DFT results

Within rev-vdW-DF2, sulfur ingress at the (111) face of palladium (1.7 S/nm², most stable site at depth ≤ 2.15 Å → most stable site at 2.15–4.3 Å depth) (remark: not checked against measurements; a host atom moved far off its site; the saddle leads to a state with a displaced host atom) is found to have an overall energy barrier without zero-point correction of 1.64 eV, a ZPE correction to Ea of -0.02 eV and a kinetic prefactor (300 °C) of 5.5e+12 s⁻¹.